Simulation summary

Formula  Symmetry  System  Theory  Remark  Calculated band gap E_g [eV]
ScAuSnS2Se  Cmcm  (010) surface, 14.0 Å film  r2SCAN+SOC  -  1.19
RhAg2Ir4  #63  -  HSE  -  0.00
wolframite-type ScTaO4  P2/c  -  LDA  -  4.04
NpOI  P4/nmm  sheet, 3 layers  rVV10  doubtful  0.00